DFT results

With r2SCAN+rVV10, we obtain for the band of the Si-O stretch of OH bonded to Si (mixed with the bend of OH bonded to Si; motion of the slab's own bonds; the higher in wavenumber of 2 such; one mode per cell) at the reacting site before the step O-SiMe3* + ZrCp(NMe2)3 → O-Zr(C5H5)(NMe2)2* + SiMe3(NMe2) (earlier: SiMe3(NMe2) binds at O-H and loses NMe2 as HNMe2) on α-cristobalite SiO2(101) with a single-silanol density of 4.9 nm⁻² (1.6 nm² surface cell) (remark: such values missed their lab check in r2SCAN+rVV10) a harmonic wavenumber of 952 cm-1.